At the r2SCAN meta-GGA level, Sc3Zn4Al2 in C2/m shows a density of states N(E) averaged over approximately EF ± 0.2 eV of 0.618 states/eV per atom.
According to r2SCAN meta-GGA, a film with its surfaces parallel to the (100) planes of Ta2Al3 (approx. thickness 9 Å, Ge instead of the outermost Al) has a density of states N(E) averaged over approximately EF ± 0.2 eV of 0.439 states/eV per atom.
According to r2SCAN meta-GGA, the (101) surface of Y5PtZn4 in P4/mmm, #123 (thickness t = 13.8 Å) has a density of states N(E) averaged over approximately EF ± 0.2 eV of 0.889 states/eV per atom.
At the GGA-PBEsol level, the (100) surface of TaNb6Mo2 in C2/m (14.6 Å film) shows a density of states N(E) averaged over approximately EF ± 0.2 eV of 1.079 states/eV per atom.
At the r2SCAN meta-GGA level, the (110) surface of Co4ZnGa3 in P4/mmm, #123 (thickness t = 4.0 Å) shows a density of states N(E) averaged over approximately EF ± 0.2 eV of 0.603 states/eV per atom, a DOS spin polarization near EF of -37.80 % and a largest atomic spin magnetic moment of 1.702 μB.
At the DFT-LDA level, a film with its surfaces parallel to the (001) planes of Ir2Ni (parent-cubic {110} orientation, thickness of about 12 Å, with replacement of the outermost iridium by copper) shows a density of states N(E) averaged over approximately EF ± 0.2 eV of 1.246 states/eV per atom.
According to DFT-LDA, the (100) surface of Au3GaSn in P21/m, #11 (thickness t = 10.9 Å) has a density of states N(E) averaged over approximately EF ± 0.2 eV of 0.338 states/eV per atom.
At the optB86b-vdW level, an ultrathin sheet of ZrNb2Te6 in C2/m, #12 (1L nanosheet) (remark: doubtful: the cells may differ in a second way, such as a distortion that only some of them made, so their differences needn't come from the stated change) shows a density of states N(E) averaged over approximately EF ± 0.2 eV of 0.757 states/eV per atom.
According to HSE06 hybrid DFT, the (010) surface of HfIrAl2 in Cmcm, #63 (thickness t = 9.6 Å) has a density of states N(E) averaged over approximately EF ± 0.2 eV of 0.335 states/eV per atom.
At the r2SCAN meta-GGA level, a film with its surfaces parallel to the (111) planes of TiAl3 (approx. thickness 11 Å, Pt instead of the outermost Al) shows a density of states N(E) averaged over approximately EF ± 0.2 eV of 0.625 states/eV per atom.
According to r2SCAN meta-GGA, the (100) surface of NiAgCu5 in I4mm, #107 (thickness t = 6.6 Å) has a density of states N(E) averaged over approximately EF ± 0.2 eV of 0.452 states/eV per atom.
At the HSE12s level, the (100) surface of Ir2CoZn in I-4m2, #119 (thickness t = 5.5 Å) shows a density of states N(E) averaged over approximately EF ± 0.2 eV of 0.309 states/eV per atom, a DOS spin polarization near EF of -29.13 % and a largest atomic spin magnetic moment of 2.643 μB.
According to HSE06 hybrid DFT, the (110) surface of PdCuAl2 in Fm-3m (10.6 Å film) (remark: doubtful) has a density of states N(E) averaged over approximately EF ± 0.2 eV of 0.245 states/eV per atom.
According to GAM, the (001) surface of PtBiSb in P213, #198 (thickness t = 6.6 Å) has a density of states N(E) averaged over approximately EF ± 0.2 eV of 0.371 states/eV per atom.
According to GGA-PBEsol, the (10-10) surface of Zr2Ge in P-62m, #189 (thickness t = 19.2 Å) has a density of states N(E) averaged over approximately EF ± 0.2 eV of 0.840 states/eV per atom.
At the r2SCAN meta-GGA level, the (100) surface of PdCuAsO in P4/nmm (7.8 Å film) shows a density of states N(E) averaged over approximately EF ± 0.2 eV of 0.444 states/eV per atom.
According to r2SCAN meta-GGA, the (110) surface of Ti4TaRu in C2/m, #12 (thickness t = 11.6 Å) has a density of states N(E) averaged over approximately EF ± 0.2 eV of 1.141 states/eV per atom.
At the r2SCAN meta-GGA level, Ba2Ag in P-3m1, #164 shows a density of states N(E) averaged over approximately EF ± 0.2 eV of 1.057 states/eV per atom.
At the r2SCAN meta-GGA level, the (11-20) surface of PtAgCu2 in R-3m (6.8 Å film) (remark: doubtful) shows a density of states N(E) averaged over approximately EF ± 0.2 eV of 0.404 states/eV per atom.
According to rev-vdW-DF2, the (001) surface of ZnInGa in C2/m, #12 (thickness t = 17.9 Å) has a density of states N(E) averaged over approximately EF ± 0.2 eV of 0.375 states/eV per atom.
According to rev-vdW-DF2, TaSn2S2Se4 in C2/m, #12 has a density of states N(E) averaged over approximately EF ± 0.2 eV of 0.244 states/eV per atom.
At the r2SCAN+D3(BJ)-ATM level, MgYPd in P-62m, #189 shows a density of states N(E) averaged over approximately EF ± 0.2 eV of 0.751 states/eV per atom.
At the DFT-LDA level, U2SbN2 in I4/mmm shows a density of states N(E) averaged over approximately EF ± 0.2 eV of 1.738 states/eV per atom, a DOS spin polarization near EF of 93.77 % and a largest atomic spin magnetic moment of 1.137 μB.
According to r2SCAN meta-GGA, the (001) surface of Y4CTe2 in C2/m (14.6 Å film) has a density of states N(E) averaged over approximately EF ± 0.2 eV of 0.581 states/eV per atom.
According to r2SCAN meta-GGA, the (100) surface of Be4B in P4/nmm, #129 (thickness t = 5.0 Å) has a density of states N(E) averaged over approximately EF ± 0.2 eV of 0.219 states/eV per atom.
At the r2SCAN+D3(BJ)+SOC level, Mo2GaC in R3m shows a density of states N(E) averaged over approximately EF ± 0.2 eV of 0.486 states/eV per atom and a Fermi-surface average of vF of 4.749 10⁵ m/s.
According to GGA-PBEsol, the (100) surface of WMo10 in C2/m, #12 (thickness t = 14.3 Å) has a density of states N(E) averaged over approximately EF ± 0.2 eV of 0.751 states/eV per atom.
According to HSE06 hybrid DFT, the (010) surface of Sr2Cu in C2/m (8.6 Å film) has a density of states N(E) averaged over approximately EF ± 0.2 eV of 0.815 states/eV per atom.
At the DFT-LDA level, a film with its surfaces parallel to the (11-20) planes of Zr3C (approx. thickness 8 Å, Ta instead of the outermost Zr) shows a density of states N(E) averaged over approximately EF ± 0.2 eV of 1.153 states/eV per atom.
At the HSE06 hybrid DFT level, the (010) surface of NiTi in Pnma, #62 (thickness t = 6.1 Å) shows a density of states N(E) averaged over approximately EF ± 0.2 eV of 0.826 states/eV per atom.
At the BLYP level, the (11-20) surface of LaPdGaAl in R3m, #160 (thickness t = 8.5 Å) shows a density of states N(E) averaged over approximately EF ± 0.2 eV of 0.806 states/eV per atom.
According to rev-vdW-DF2, an ultrathin sheet of TaSnS4 in C2/m, #12 (thickness of 5 layers) has a density of states N(E) averaged over approximately EF ± 0.2 eV of 0.392 states/eV per atom.